* ordered BaTe0.5Se2.5 [Cm, no. 8]: r2SCAN+rVV10 effective electron mass in the c direction 0.15 m0, b-axis electron effective mass 0.30 m0, effective mass of electrons normal to the (100) plane 2.2 m0